Computed values

B2GP-PLYP-D3(BJ)//ωB97X-D3(BJ) predicts that the gas-phase dissociative ionization e⁻ + RuHF → RuF⁺ + H + 2 e⁻ (remark: not checked against measurements; a ground state's spin is unsure) has a thermochemical threshold energy at 0 K of 10.84 eV.

DD-RSH-CAM predicts that a molybdenum interstitial defect (Moᵢ) in zinc(II) selenide (ZnSe) (remark: a lower state may be missing; this method missed its lab check on levels) has a zero phonon line (hole capture at charge +1) of 1.73 eV, a relaxation energy (hole capture at charge +1) of 0.29 eV, a mean phonon energy (hole capture at charge +1) of 25 meV, a lower bound on the Huang Rhys factor (hole capture at charge +1) of 11.9, a classical barrier to nonradiative capture (hole capture at charge +1) of 1.75 eV and an emission peak if radiative (hole capture at charge +1) of 1.44 eV.